{"formula": "Sc-substituted wurtzite AlN (25% cation-site substitution)", "case": "zero stress, single Al36Sc12N48 SQS, monodomain state", "xc": "HSE06", "e33 [C/m²]": 2.27, "e31 [C/m²]": -0.71, "e15 [C/m²]": -0.26, "e31,f piezoelectric coefficient of a substrate-clamped film [C/m²]": -1.91}
{"formula": "polar orthorhombic (Pca21) Hf0.5Zr0.5O2 with Y on 6.25% of the cation sites and compensating vacancies on 1.56% of the O sites", "case": "single-domain (001) epitaxial film at +1% in-plane biaxial strain, single Hf15Zr15Y2O63 SQS, 1 ∥ long axis, 3 ∥ polarization defined relative to the fluorite phase", "xc": "r2SCAN", "remark": "not checked against measurements", "e33 [C/m²]": -1.56, "e31 [C/m²]": -2.19, "e32 [C/m²]": -1.67, "e15 [C/m²]": -0.40, "e24 [C/m²]": 0.55}
{"formula": "In-doped wurtzite Zn0.67Mg0.33O with In on 8.33% of cation sites and charge-compensating vacancies on 4.17% of cation sites", "case": "zero stress, single Zn26Mg16In4O48 SQS, monodomain state", "xc": "HSE06", "remark": "not checked against measurements", "e33 [C/m²]": 2.29, "e31 [C/m²]": -0.45, "e15 [C/m²]": -0.33, "e31,f piezoelectric coefficient of a substrate-clamped film [C/m²]": -2.35}
{"formula": "Y-substituted wurtzite Al0.67Sc0.33N (8.33% cation-site substitution)", "case": "(0001) film, -1% biaxial strain, one Al28Sc16Y4N48 SQS, single-domain", "xc": "PBEsol", "remark": "not checked against measurements", "e33 [C/m²]": 2.44, "e31 [C/m²]": -0.74, "e15 [C/m²]": -0.35, "e31,f piezoelectric coefficient of a substrate-clamped film [C/m²]": -2.40}
{"formula": "Mg and Hf co-doped wurtzite AlN (16.7% and 16.7% of cation sites, respectively)", "case": "(0001) film, +3% biaxial strain, one Al32Mg8Hf8N48 SQS, single-domain", "xc": "r2SCAN+rVV10", "remark": "not checked against measurements", "e33 [C/m²]": 3.51, "e31 [C/m²]": -0.62, "e15 [C/m²]": -0.09, "e31,f piezoelectric coefficient of a substrate-clamped film [C/m²]": -3.44}
{"formula": "HfO2:Sn (Pca2₁, Sn on 18.8% of cation sites)", "case": "zero external stress, one Hf26Sn6O64 SQS supercell, one domain, index 1 for the long axis and 3 for the polar axis, pointing along P relative to fluorite", "xc": "PBEsol", "remark": "not checked against measurements", "e33 [C/m²]": -2.24, "e31 [C/m²]": -3.33, "e32 [C/m²]": -1.90, "e15 [C/m²]": -0.52, "e24 [C/m²]": 0.34}
{"formula": "polar orthorhombic (Pca21) ZrO2 with Lu on 6.25% of the cation sites and compensating vacancies on 1.56% of the O sites", "case": "single-domain (111) epitaxial film at 0% in-plane biaxial strain, single Zr30Lu2O63 SQS, 1 ∥ long axis, 3 ∥ polarization defined relative to the fluorite phase", "xc": "r2SCAN+rVV10", "remark": "not checked against measurements", "e33 [C/m²]": -1.36, "e31 [C/m²]": -1.23, "e32 [C/m²]": -1.70, "e15 [C/m²]": -0.17, "e24 [C/m²]": 0.72}
{"formula": "In-substituted wurtzite GaN (8.33% cation-site substitution)", "case": "zero stress, single Ga44In4N48 SQS, monodomain state", "xc": "PBEsol", "remark": "not checked against measurements", "e33 [C/m²]": 0.79, "e31 [C/m²]": -0.45, "e15 [C/m²]": -0.30, "e31,f piezoelectric coefficient of a substrate-clamped film [C/m²]": -0.65}
{"formula": "In-substituted wurtzite GaN (8.33% cation-site substitution)", "case": "(0001) film, -1% biaxial strain, one Ga44In4N48 SQS, single-domain", "xc": "LDA", "remark": "not checked against measurements", "e33 [C/m²]": 0.75, "e31 [C/m²]": -0.58, "e15 [C/m²]": -0.39, "e31,f piezoelectric coefficient of a substrate-clamped film [C/m²]": -0.78}
{"formula": "polar orthorhombic (Pca21) ZrO2 with La on 3.12% of the cation sites, Y on 3.12% of the cation sites and compensating vacancies on 1.56% of the O sites", "case": "stress-free, one quasi-random Zr30LaYO63 cell, single domain, axis 1 the long one and 3 along the polarization as counted from fluorite", "xc": "r2SCAN+rVV10", "remark": "not checked against measurements", "e33 [C/m²]": -1.72, "e31 [C/m²]": -1.48, "e32 [C/m²]": -2.01, "e15 [C/m²]": -0.23, "e24 [C/m²]": 0.67}
{"formula": "HfO2:Ti (Pca2₁, Ti on 6.25% of cation sites)", "case": "single-domain (111) epitaxial film at -1% in-plane biaxial strain, single Hf30Ti2O64 SQS, 1 ∥ long axis, 3 ∥ polarization defined relative to the fluorite phase", "xc": "r2SCAN+rVV10", "remark": "not checked against measurements", "e33 [C/m²]": -1.59, "e31 [C/m²]": -1.67, "e32 [C/m²]": -1.64, "e15 [C/m²]": -0.27, "e24 [C/m²]": 0.70}
{"formula": "wurtzite Al0.75Sc0.25N in which Zn replaces 2.08% of the cations and O replaces 2.08% of the anions", "case": "zero stress, single Al35Sc12ZnN47O SQS, monodomain state", "xc": "PBEsol", "remark": "not checked against measurements", "e33 [C/m²]": 2.34, "e31 [C/m²]": -0.74, "e15 [C/m²]": -0.30, "e31,f piezoelectric coefficient of a substrate-clamped film [C/m²]": -2.07}
{"formula": "polar orthorhombic (Pca21) HfO2 with Mg on 3.12% of the cation sites and compensating vacancies on 1.56% of the O sites", "case": "zero external stress, one Hf31MgO63 SQS supercell, one domain, index 1 for the long axis and 3 for the polar axis, pointing along P relative to fluorite", "xc": "LDA", "remark": "not checked against measurements", "e33 [C/m²]": -1.33, "e31 [C/m²]": -1.12, "e32 [C/m²]": -1.32, "e15 [C/m²]": -0.15, "e24 [C/m²]": 0.69}
{"formula": "polar orthorhombic (Pca21) HfO2 with Cd on 6.25% of the cation sites and compensating vacancies on 3.12% of the O sites", "case": "zero external stress, one Hf30Cd2O62 SQS supercell, one domain, index 1 for the long axis and 3 for the polar axis, pointing along P relative to fluorite", "xc": "r2SCAN", "remark": "not checked against measurements", "e33 [C/m²]": -1.00, "e31 [C/m²]": -1.42, "e32 [C/m²]": -1.35, "e15 [C/m²]": -0.20, "e24 [C/m²]": 0.50}
{"formula": "polar orthorhombic (Pca21) ZrO2 with Gd on 6.25% of the cation sites and compensating vacancies on 1.56% of the O sites", "case": "single-domain (111) epitaxial film at -1% in-plane biaxial strain, single Zr30Gd2O63 SQS, 1 ∥ long axis, 3 ∥ polarization defined relative to the fluorite phase", "xc": "PBEsol", "remark": "not checked against measurements; functionals disagree widely", "e33 [C/m²]": -1.23}
{"formula": "Mg and Si co-doped wurtzite GaN (8.33% and 8.33% of cation sites, respectively)", "case": "(0001) film, 0% biaxial strain, one Ga40Mg4Si4N48 SQS, single-domain", "xc": "LDA", "remark": "not checked against measurements", "e33 [C/m²]": 0.85, "e31 [C/m²]": -0.48, "e15 [C/m²]": -0.33, "e31,f piezoelectric coefficient of a substrate-clamped film [C/m²]": -0.70}